Simulation summary

Compound, Symmetry, Case, Functional, Remark, Surface energy [J/m²], expt.
Al3AsSb2 (010) surface, "Imm2, no. 44", 12.7 Å thick film, PBE+D3(BJ), doubtful: it includes the strain energy of another functional's geometry, 0.8, -
PbGeCSi, P3m1, "(11-20) surface, 7.6 Å film", PBEsol, -, 0.8, -
FeNiSi2, P21, "(001) surface, 4.5 Å film", PET-OMAD-S (machine-learned potential), -, 1.8, -
CsCNO (100) surface, "Pnma, no. 62", 11.7 Å thick film, PBE+D4, doubtful: it includes the strain energy of another functional's geometry, 0.2, -
NbIrSi, Pnma, "(001) surface, 3.6 Å film", PBEsol, -, 2.8, -
titanium nickel germanide (TiNiGe), "Pnma, no. 62", "(100) face, 12.3 Å thick film", LDA, doubtful: it includes the strain energy of another functional's geometry, 2.6, -
ordered Na0.5K0.5Cl (11-20) surface, "R-3m, no. 166", 10.6 Å thick film, LDA, doubtful: it includes the strain energy of another functional's geometry, 0.4, -
scandium niobium oxide (ScNbO4), "Pmn21, no. 31", "(100) face, 10.2 Å thick film", PBEsol, -, 1.0, -
zirconium nitride (ZrN), "P63/mmc, no. 194", "(10-10) face, 11.0 Å thick film", LDA, doubtful: it includes the strain energy of another functional's geometry, 2.6, -
zirconium aluminum carbide (ZrAlC2), "P4/mmm, no. 123", "(110) face, 9.1 Å thick film", PBEsol, -, 1.3, -
gallium phosphide (GaP), -, "(110) face, 9.6 Å thick film", CHGNet 0.3.0 (machine-learned potential), -, 0.4, "surface energy = 1.9 J/m² (zinc-blende, (110) face)"
alpha-Ga2O3 (0001) surface, "R-3c, no. 167", 9.0 Å thick film, r²SCAN, -, 1.3, -
scandium oxide (Sc2O3), "R-3c, no. 167", "(10-11) face, 8.9 Å thick film", rigid-ion Morse (force field), -, 2.1, -
layered perovskite KLaTiO4 (100) surface, -, 5.7 Å thick film, r²SCAN, -, 1.0, -
Si3CGe2 (11-20) surface, "P3m1, no. 156", 5.4 Å thick film, PBE, -, 0.7, -
hexagonal Na3Sb, P63/mmc, "(0001) surface, 14.3 Å film", PBE+D3, doubtful: it includes the strain energy of another functional's geometry, 0.5, -